BaBiS₃ [P2₁2₁2₁, no. 19] | r²SCAN+rVV10 | energy above the convex hull 2 meV atom⁻¹ | energy of cohesion 4.07 eV atom⁻¹ | theoretical density 5.37 g cm⁻³ | DFT+SOC formation energy -1.210 eV atom⁻¹
HoPdGa₂ [Cmcm, no. 63] | r2SCAN | bulk modulus 110 GPa
ZnGa5 [P4/mmm] | r2SCAN | DOS at EF 0.32 per eV per atom
NaLiTi₃O₇ [Fmmm, no. 69] | r2SCAN | energy offset between the first and second valence bands 0.03 eV
PdAsO4·H2O [C2/c] | r²SCAN shifted to the HSE06 gap | photon energy hν at the 1 per micron onset of direct absorption 2.89 eV | theoretical onset–gap separation (E_onset − E_gap) 0.04 eV | photon energy hν at the 10 per micron onset of direct absorption 2.93 eV | direct absorption coefficient at 589 nm 0.00 per μm | ideal PCE at 0.5 μm absorber thickness (direct transitions only) 6.0 %
Mg₂MnPd₄Sb [R3̄m, no. 166] | r2SCAN (remark: metallic, and in good metals electrons carry most of the heat) | K/G 3.15 | longitudinal wave velocity 4.52 km/s | transverse sound velocity 2.13 km/s | average elastic wave velocity vm 2.40 km/s | ΘD 283 K | lower limit of lattice thermal conductivity 0.76 W m⁻¹ K⁻¹
MnNi₅Pt₂ [Pbam, no. 55] | r2SCAN | principal component of the electric field gradient at the manganese site 2.17 ×10²¹ V/m² | EFG asymmetry parameter η at the Mn site 0.27 | Mn NQCC (absolute value) 17.3 MHz | highest zero-field quadrupole resonance frequency of the Mn nuclei 5.11 MHz
Mn3Pd12Te [P4/mmm] | r2SCAN | principal component of the electric field gradient at the tellurium site 9.44 ×10²¹ V/m² | EFG asymmetry parameter η at the Te site 0.00
NaRhF₅ [C2/c, no. 15] | r2SCAN | net magnetization 0.0 μ_B/atom
InAlTe₃ [Cc, no. 9] | GW (G0W0@r²SCAN) | theoretical smallest direct band-gap energy Eg,dir 2.13 eV | QP weight at the VBM 0.76 | Z factor at the conduction band edge 0.78 | theoretical SOC-corrected band gap 1.77 eV | theoretical smallest same-k valence-to-conduction gap with SOC 1.98 eV
LaAlO3 [C2/c] | r2SCAN | electron effective mass along a direction 4° from the reciprocal axis c* 2.3 m_0 | me* (4° from [100]) 5.8 m_0 | effective mass of electrons along the crystallographic b axis 5.8 m_0
pyrochlore Yb₂Ti₂O₇ | r2SCAN | mean atoms-in-molecules (AIM) basin volume for Yb 12.1 Å³ | mean atoms-in-molecules (AIM) basin volume for Ti 6.7 Å³ | mean atoms-in-molecules (AIM) basin volume for O 12.6 Å³
Na₃PaPu₃Se₈ [R3̄m, no. 166] | r²SCAN+rVV10 | mh* (ab plane) 30 m_0
SnCN₂ [P6₃/mmc, no. 194] | r2SCAN | shear modulus of elasticity 17.6 GPa | E-modulus 48.4 GPa | Poisson's ratio ν 0.37 | theoretical density 4.01 g cm⁻³ | bulk modulus 59.2 GPa | AU 0.37
KAu(IO3)4 [P1] | r²SCAN+SOC | SOC-induced valence-band spin splitting 69 meV | spin-orbit-induced spin splitting in the conduction band 57 meV | spin-splitting coefficient α for conduction electrons 0.25 eV Å
Y₆SbP₂Te₃ [C2/m, no. 12] | r²SCAN+rVV10 | principal component of the electric field gradient at the antimony site 2.67 ×10²¹ V/m² | EFG asymmetry parameter η at the Sb site 0.80 | Sb NQCC (absolute value) 35.0 MHz | highest zero-field quadrupole resonance frequency of the Sb nuclei 9.57 MHz | principal component of the electric field gradient at the phosphorus site -0.64 ×10²¹ V/m² | EFG asymmetry parameter η at the P site 0.25
La₂PdGa₃ [Fmmm, no. 69] | r2SCAN | DOS at EF 0.69 per eV per atom
Y₂Pd₃Al₉ [C2/c, no. 15] | r2SCAN | stiffness coefficient c11 221 GPa | stiffness coefficient c12 73.9 GPa | stiffness coefficient c13 62.4 GPa | stiffness coefficient c22 225 GPa | stiffness coefficient c23 57.4 GPa | stiffness coefficient c33 184 GPa
Y4SbAsS2 [P2/m] | r2SCAN | As NQCC (absolute value) 15.1 MHz | highest zero-field quadrupole resonance frequency of the As nuclei 7.56 MHz
Y₂Pt₃InAl₄ [P4̄m2, no. 115] | r2SCAN | color coordinate L* 77 | a* coordinate in CIELAB color space 7 | yellowness (b*) 6 | C* (CIELAB color) 9
Hf₂PdAu₆ [C2/m, no. 12] | r2SCAN | reflectivity at 450 nm 47 % | reflectivity at 550 nm 49 % | reflectivity at 633 nm 51 % | reflectivity at 650 nm 52 %
La₅Sn [C2/m, no. 12] | r2SCAN | unscreened Drude ħω_p 3.47 eV | minimum Drude plasma frequency over polarization directions 3.06 eV | energy of the lowest plasmon mode 9.95 eV | plasmonic FOM (−Re ε/Im ε) at 633 nm 0.49 | percentage of solar radiation absorbed by an opaque slab 32 % | luminous transmittance T_lum for a 10 nm thin film 22 %
Tl5PuTe4 [C2/m] | r²SCAN+rVV10 | effective mass of electrons 0.38 m_0
BiCdSe₂Br [C2/m, no. 12] | r²SCAN+rVV10 | Br NQCC (absolute value) 110 MHz | highest zero-field quadrupole resonance frequency of the Br nuclei 55.3 MHz